First-principles data

At the optB88-vdW//rev-vdW-DF2 level, N2H4 adsorbed on Ru(10-15) precovered with 0.6 cymene per nm² (1.69 nm² cell, cymene: p-cymene) (remark: the same calculation in rev-vdW-DF2 missed its lab check on clean surfaces; the search may have missed a lower arrangement of the layer) shows a surface binding energy of the adsorbate, E_b (negative if bound) of -1.88 eV.
According to ωB97M-V//ωB97X-D3(BJ), gaseous ZnO (name: zinc monoxide) (remark: spin-contaminated) has a Zn 4s contribution to the hole orbital after ionisation without geometry relaxation of 60 %, an O 2p contribution to the hole orbital after ionisation without geometry relaxation of 26 %, a fraction of the vertically ionized orbital outside the occupied free-atom shells of 12 % and an RMS radius of the orbital vacated by vertical ionization of 1.7 Å.
At the DFT (PBEsol) level, a 5-atom Al cluster on monolayer 1T-SnS2 (lowest form found, unreacted with the surface) (remark: the same calculation in r2SCAN+rVV10 missed its lab check; the intact adatom is only metastable; a larger cell may hold a lower, longer shape; rests on an intact structure that is metastable against reacting with the surface) shows an energy gain per atom on clustering of isolated adatoms (positive if clustering is favorable) of 0.15 eV and a ΔE for detaching one adatom to infinite separation on the surface of -0.77 eV.
At the r²SCAN+rVV10 on r²SCAN geometries level, one Sb atom incorporated in the a-SiC:H network with 42% H (charge 0, mean over cells' lowest sites) (remark: not checked against measurements; the glass is a bond-switching model) shows a solution energy relative to bulk Sb of 1.63 eV and a solution energy with a gas-phase Sb atom as reference of -1.16 eV.
According to r2SCAN meta-GGA, Ru migration by the vacancy mechanism in OsAl in Pm-3m (on Al's site, paired with a vacancy of Al) (remark: this method missed its lab check; an upper bound) has a diffusion activation energy at constant vacancy concentration of 3.93 eV.
According to harmonic transition-state theory on r²SCAN+rVV10//rev-vdW-DF2, the decomposition of surface-bound CH3CH2OH to surface-bound CH2CH2OH and H on Ir(111) with 2.9 coadsorbed CH2CHCH2 per nm² (1.03 nm² cell) (remark: the same calculation in rev-vdW-DF2 missed its lab check on clean surfaces' barriers) has a log10 of the rate constant of the forward reaction in s⁻¹ at 200 °C of 4.4, a log10 of the rate constant of the forward reaction in s⁻¹ at 300 °C of 5.6, a log10 of the rate constant of the forward reaction in s⁻¹ at 400 °C of 6.4 and a log10 of the reverse rate constant in s⁻¹ at 300 °C, per site at unit coverages of 4.4.
At the r2SCAN meta-GGA level, Ga on Si's site next to interstitial F in 4H-SiC in P63mc (4H polytype, charge 0, on the Si site with 4 C at 1.89 to 1.90 Å) shows a C Bader charge averaged over 2 atoms located 2.1 Å from the center of the defect of -2.53 e, a Bader charge of one C atom 2.2 Å from the defect center of -1.54 e, a Bader charge of one C atom 2.4 Å from the defect center of -2.53 e, a Si Bader charge averaged over 2 atoms located 2.8 Å from the center of the defect of 2.77 e, a Si Bader charge averaged over 2 atoms located 3.1 Å from the center of the defect of 2.79 e and a Bader charge of one Si atom 3.2 Å from the defect center of 2.78 e.
According to RPBE//rev-vdW-DF2, CHCHCCC on Al/Cu-terminated η2-CuAl(001) (axis setting b < c < a) (remark: the same calculation in rev-vdW-DF2 missed its lab check) has a formation energy w.r.t. CH4(g) + H2(g) of 8.88 eV.
According to r²SCAN+rVV10, substitutional defect Co_Zr in an unsupported 1T-ZrS2 sheet one monolayer thick (remark: not checked against measurements) has a formation energy when neutral (from hcp Co and hcp Zr) of 5.91 eV.
At the LDA + Kubo-Greenwood on PBEsol geometries level, randomly placed Cr atoms on W sites in W in Im-3m (6.0 per 100 lattice sites, atoms at rest, averaged over directions) (remark: the extrapolation to zero broadening is over 20% unsure; spin-orbit coupling, which is left out, would probably raise it) shows a residual (zero-temperature) resistivity of 1.8 μΩ cm and a concentration-normalised residual resistivity of the defects of 0.30 μΩ cm per % of sites.
According to PBE0-D3(BJ)/SMD//B3LYP-D4, the aqueous Al(OH)F(H2O)-OAl(OH)2(H2O) + HF + H3O⁺ reaction (Al–O cleavage, Al2O3 cluster model) (3 further explicit waters, etchant at 1 mol/L, its parts already together, a path on which the metal first binds the new group) (remark: this method missed its lab check; the change with temperature is unreliable; the metal has fewer neighbors than in many solids, so may react far more easily than its film; the metal may hold too few waters; ωB97M-V's barriers on metals are below measured ones; forms with a further bridge, which can be much lower, were left out) has a log₁₀(k_TST/s⁻¹) per bond (80 °C, [preassociated etchant] = 1 M) of 8.4.
At the HSE06 hybrid DFT level, a V_Ga-Be_Ga pair in GaN (in its lowest form at each charge) (remark: not checked against measurements) shows a ΔE^f (q = -2, E_F = E_v, hydrostatic, ΔV/V_0 = -1.5%) of -68 meV, a ΔE^f (q = -2, E_F = E_v, hydrostatic, ΔV/V_0 = +1.5%) of 43 meV, a formation energy at -2% (001) biaxial strain relative to the unstrained crystal, charge state -2, Fermi level at the valence band maximum of -343 meV, a formation energy at +2% (001) biaxial strain relative to the unstrained crystal, charge state -2, Fermi level at the valence band maximum of -142 meV, a ΔE_form (-1% strain, uniaxial stress ∥ [100], q = -2, E_F at VBM, most stable orientation) of -134 meV and a ΔE_form (+1% strain, uniaxial stress ∥ [100], q = -2, E_F at VBM, most stable orientation) of -60 meV.
According to RPBE//rev-vdW-DF2, the reaction Si3H8* → SiH3SiH2* + SiH3* on Ni-terminated δ-Ni2Si(100) (axes b < a < c) precovered with 5.7 Cl per nm² (1.05 nm² cell) (remark: only an estimate, as no saddle converged) has a saddle-point energy with respect to the gaseous reactant of 0.89 eV.
According to rev-vdW-DF2//r²SCAN+rVV10, the reaction AsH2C(CH3)3(g) → AsHC(CH3)3* + H* (dissociative adsorption; AsHC(CH3)3 goes to the Ga atom and H to the As atom) at the two atoms of one dimer (bare Ga and bare As) on α phase of the clean GaAs(001)-c(4×4) surface (the dimer is the middle one of its block, 1.28 nm² cell) (remark: r2SCAN+rVV10 missed its lab check on barriers) has an activation barrier from the adsorbed state of 1.20 eV, an E_TS relative to separated reactants of 0.29 eV and an activation energy of the reverse reaction of 0.99 eV.
According to PBEsol on HSE06 geometries, an N vacancy (charge 0; spin moment 1 μB; 6.1 Å into the Al0.25Ga0.75N from the interface at the Ga face (0001) of GaN; nearest its centre are Ga at 1.9 Å, Ga at 1.9 Å and Ga at 1.9 Å) in a stack of epitaxial Al0.25Ga0.75N constrained to the in-plane lattice of its GaN(0001) substrate (remark: atoms' shifts narrowly missed their lab check; one small model of the interface; the alloy is an ordered stand-in) has a defect-induced Ga 2p core-level binding energy shift (initial-state approximation, single atom at 1.9 Å from the defect centre, lower-valued of 2 groups there) of 0.15 eV, an initial-state contribution to the defect-induced Ga 2p binding-energy shift ΔE_B, averaged over 2 atoms 1.9 Å from the defect center (algebraically higher of 2 distinct shifts at that distance) of 0.29 eV, an initial-state Al 2p XPS shift produced by the defect at a single atomic site 1.9 Å from its center of 0.63 eV, an initial-state N 1s XPS shift produced by the defect at a single atomic site 3.0 Å from its center of 0.26 eV, an initial-state N 1s shift from the defect for the 3rd highest-valued of 3 atom sorts at 3.1 Å from the defect's centre, averaged over 2 atoms of 0.03 eV and an initial-state N 1s shift from the defect for the 2nd highest-valued of 3 atom sorts at 3.1 Å from the defect's centre, averaged over 2 atoms of 0.10 eV.
At the r²SCAN + T-matrix level, Cu_i in zinc-blende Ge0.5Si0.5 in No. 216 (ordered model, charge +1) (remark: not checked against measurements; the real, disordered material conducts heat much less well; rough, as an atom is too loosely held to be harmonic) shows a lowest resonant phonon-scattering frequency, sharp or broad, from the scattering phase shifts of 1.8 THz.
At the HSE06 on r²SCAN geometries level, an O atom (bonded to 3 Zn; 2.95 Å from the defect) at an O vacancy holding one H (charge +1; as H on metal; the missing O was bonded to 1 Ga and 3 Zn; nearest metals Zn at 1.7 Å, Zn at 2.3 Å, Zn at 2.5 Å, Zn at 2.6 Å and Ga at 3.3 Å) in amorphous Ga-Zn-O with Ga:Zn = 1:2 (remark: such values missed their lab check; a learned potential made the glass; includes a lasting rearrangement of the glass) shows a ¹⁷O NMR quadrupolar coupling parameter C_Q of 5.58 MHz.
According to r²SCAN+rVV10 on rev-vdW-DF2 geometries, an ordered monolayer of the phosphonic acid C8H19O3P (R-PO(OH)2 → RPO3* + H2, R = octyl) on clean Ta(110) (remark: not checked against measurements; a small difference, which magnifies errors) has an energy change per molecule added on taking the packing density from 3.72 to 4.35 per nm² (negative if energy is released) of -3.0 eV and an energy change per molecule added on taking the packing density from 4.35 to 5.21 per nm² (negative if energy is released) of -3.5 eV.
According to r2SCAN meta-GGA, an O atom (bonded to 2 In and 1 Ga; 2.92 Å from the defect) at an O vacancy (charge 0; the missing O was bonded to 2 In and 2 Ga; nearest metals Ga at 1.6 Å, Ga at 1.7 Å, In at 2.6 Å, In at 2.8 Å and Ga at 3.4 Å) in amorphous In-Ga oxide (In:Ga = 2:1) (remark: such values missed their lab check; a learned potential made the glass; includes a lasting rearrangement of the glass) has a ¹⁷O NMR quadrupolar coupling parameter C_Q of 5.17 MHz and a quadrupole asymmetry parameter η of 0.16.
According to optB86b-vdW on r²SCAN geometries, Cu_Si in RhSi in No. 62 (remark: not checked against measurements) has a dissolution energy of Cu with elemental bulk Cu and Si as reference states of 2.38 eV.
At the r2SCAN meta-GGA level, C on P's site next to C on P's site in zinc-blende InP in F-43m (charge +2, Cs symmetry, atom: the other of the defect's two C, with 1 C and 1 In as neighbours) shows a ∠C–C–In of 155 deg.
According to PBEsol ΔSCF on r²SCAN+rVV10 geometries, an In atom (bonded to 6 O, and to O of the surface) of intact adsorbed In(acac)3 on hydroxylated α-Al2O3(0001), with 15.3 bridging OH per nm² (coverage 0.73 per nm²) (remark: not checked against measurements) has a core-level In 3d5/2 binding-energy shift (relative to In bonded to 6 O in gaseous In(acac)3) of -0.38 eV.
According to r²SCAN+rVV10, the SeWS/SWSe bilayer of Janus WSSe in the AbA BcB configuration (under a vertical pressure of 8 GPa, sites lettered from the bottom, anions in capitals) (remark: not checked against measurements) has an E_VBM(Γ) − E_vac (top side) of -4.374 eV, a layer-resolved VBM weight (layer 1, numbered bottom to top) of 45 %, a layer-resolved VBM weight (layer 2, numbered bottom to top) of 55 %, an energy of the conduction band bottom at K with the top-side vacuum level set to zero of -3.719 eV, a CBM weight on layer 1 from the bottom of 100 % and a CBM weight on layer 2 from the bottom of 0.00 %.
At the HSE06 hybrid DFT level, an O vacancy plus H close to the interface between monoclinic-phase HfO2(001) and amorphous SiO2 (2.0 Å into the amorphous SiO2 from interface 1) (remark: one site in one model; shallow levels aren't counted; the passivant doesn't stay bonded at the defect; includes a wider rearrangement of the stack) shows a stable charge state (E_F at VBM of monoclinic HfO2) of 3 e and a stable charge state at E_F = E_CBM of monoclinic HfO2 of -1 e.